Simulation summary

At the r2SCAN+rVV10 level, CaTi2Ir2 intermetallic (I4/mmm, no. 139) shows a net magnetic moment μ of 0.00 Bohr magnetons per atom.